First-principles data

compound  symmetry  system  theory  frequency of the lowest Γ-point optical mode (negative values denote imaginary frequencies) [1/cm]
C2N2TaTi3  P-6m2  -  PET-OMat-S (machine-learned potential)  98.76
LiLuSSe  R-3m  -  PET-OMAD-S (machine-learned potential)  52.26
SrAg2Al3 intermetallic  P6/mmm  -  LDA  99.37
Cd3GaIn2P3Se3  Cm  ε_biax = +1.6% in the (010) plane  r²SCAN  47.31